Computed values

PBEsol gives Sr2HfPtO6 (Fm-3m) an onset energy of strong light absorption (abs. coeff. 10/μm) of 4.018 eV, a R(589 nm) of 16.67 %, a refractive index at 589 nm of 2.380, a k at 589 nm of 0.006, a refractive index at 193 nm of 2.601 and a k at 193 nm of 1.727.
HSE12 predicts that Ag2ReCl6 (Fm-3m) has an onset energy of strong light absorption (abs. coeff. 10/μm) of 4.358 eV, a R(589 nm) of 12.11 %, a refractive index at 589 nm of 2.067, a k at 589 nm of 0.000, a refractive index at 193 nm of 2.118 and a k at 193 nm of 0.358.